{"compound": "ordered Sr0.5Ca0.5RuPb2O6", "space_group": "P-1", "method": "AM05", "remark": "doubtful: it includes the strain energy of another functional's geometry", "alloy formation enthalpy from the P21/c parent compounds SrRuPb2O6 and CaRuPb2O6 [meV/atom]": 6.932}